Simulation summary

* U2Co2In [P4/mbm]: r2SCAN Fermi-level DOS including spin-orbit effects 1.36 per eV per atom
* Ba2PdGa3Sn4 [P-4m2]: r2SCAN Fermi-level DOS including spin-orbit effects 0.40 per eV per atom
* Sr2PtCuN [P4/mmm]: r2SCAN Fermi-level DOS including spin-orbit effects 0.23 per eV per atom
* Y2Ir3PdSi4 [P-4m2]: r2SCAN Fermi-level DOS including spin-orbit effects 0.44 per eV per atom
* Zr4PtCu [Cmmm]: r2SCAN Fermi-level DOS including spin-orbit effects 0.76 per eV per atom, atomization energy per atom with SOC 5.68 eV atom⁻¹
* TiTa2B4 [Immm]: r2SCAN Fermi-level DOS including spin-orbit effects 0.18 per eV per atom, atomization energy per atom with SOC 7.32 eV atom⁻¹
* MgPt6Ga8 [R-3]: r2SCAN Fermi-level DOS including spin-orbit effects 0.21 per eV per atom
* Mg3Ga12Sn [P4/mmm]: r2SCAN Fermi-level DOS including spin-orbit effects 0.35 per eV per atom
* Au3Sb [Pm-3m]: r2SCAN Fermi-level DOS including spin-orbit effects 0.33 per eV per atom
* Y3RuIr2 [P-3m1]: r2SCAN Fermi-level DOS including spin-orbit effects 0.38 per eV per atom, atomization energy per atom with SOC 5.88 eV atom⁻¹
* LaInSb2 [P4/mmm]: r²SCAN+rVV10 Fermi-level DOS including spin-orbit effects 0.49 per eV per atom
* Mg6Ga5Bi [Cmmm]: r2SCAN Fermi-level DOS including spin-orbit effects 0.36 per eV per atom
* TiNb2Bi [Cmcm]: r2SCAN Fermi-level DOS including spin-orbit effects 0.76 per eV per atom
* CaAu3Si [P4/nmm]: r2SCAN Fermi-level DOS including spin-orbit effects 0.43 per eV per atom
* Y2Pt4CuP3 [P-4m2]: r2SCAN Fermi-level DOS including spin-orbit effects 0.43 per eV per atom, atomization energy per atom with SOC 5.23 eV atom⁻¹
* Y2CuAuSi2 [P-6m2]: r2SCAN Fermi-level DOS including spin-orbit effects 0.44 per eV per atom